With r²SCAN+rVV10, we obtain for the (010) facet of Ga$_{4}$AsP$_{3}$ [Amm2] an E$_{surf}$ of 1.00 J/m².